Simulation summary

A freestanding 1.78-nm-thick (101)-oriented thin film of molybdenum disilicide (space group #139) (18 atomic planes, Si termination top and bottom, bulk-truncated d12(Si–Mo) = 0.99 Å, 300 K, I ∥ [010]) was studied in RPBE on rescaled r2SCAN geometries (remark: not checked against measurements), where its ballistic conductance per width equals 7.98 G₀/nm, its ballistic conductance per cross-sectional area equals 0.345 ×10¹⁵ S/m², its ratio to the bulk's ballistic conductance per area equals 3.09 and its ratio to the bulk's conductivity (at the same constant relaxation time) equals 2.10.
A freestanding 0.23-nm-thick (111)-oriented thin film of aluminum (space group #225) (conduction along [10-1] at 300 K, thickness of 1 atomic plane) was studied in r2SCAN meta-GGA (remark: not checked against measurements), where its ballistic conductance per width (Fermi level shifted by -0.2 eV) equals 6.19 G₀/nm, its ballistic conductance per width (Fermi level shifted by -0.1 eV) equals 6.41 G₀/nm, its ballistic conductance per width (Fermi level shifted by +0.1 eV) equals 6.44 G₀/nm and its ballistic conductance per width (Fermi level shifted by +0.2 eV) equals 6.32 G₀/nm.